Simulation summary

SrMgZnGa<sub>2</sub> [I-4m2, #119] by r2SCAN -> Mg quadrupolar coupling magnitude 3.23 MHz, highest Mg NQR frequency 0.970 MHz, principal component of the electric field gradient at the zinc site -0.50 ×10²¹ V/m², electric field gradient asymmetry η at the zinc nucleus 0.00, Zn quadrupolar coupling magnitude 1.48 MHz, highest Zn NQR frequency 0.443 MHz
RaV<sub>2</sub>(P<sub>2</sub>O<sub>7</sub>)<sub>2</sub> [P-1, #2] by r2SCAN+U -> theoretical direct band gap 1.58 eV, theoretical band-gap energy (incl. SOC) 1.54 eV
C<sub>13</sub>H<sub>9</sub>CoN<sub>5</sub>O<sub>5</sub> [C2/c, #15] by r2SCAN+rVV10 -> theoretical direct band gap 1.68 eV
TlPaF6 [R-3m] by r2SCAN shifted to the HSE06 gap -> zero-frequency electronic refractive index 1.61, electronic contribution to the dielectric constant 2.58, refractive index at a wavelength of 589 nm 1.63, optical birefringence (λ → ∞) 0.023, refractive-index anisotropy at 589 nm 0.024, Abbe coefficient 48